Mn₅AgGe₄ (P3̄) | DFT (r2SCAN) | volume per atom 15.2 Å3/atom
Cu₂MoTe₅ (P1) | r2SCAN+rVV10 | volume per atom 26.9 Å3/atom